Computed values

Task: estimate the ωB97X-D3(BJ) result for gaseous AuF3⁻ (doublet, anion of: gold trifluoride).
Answer: shortest Au–F bond length (central atom to ligand) 1.980 Å, maximum centre-to-ligand Au–F distance 2.073 Å, smallest F–Au–F bond angle 96 deg and widest angle at gold between two Au–F bonds 168 deg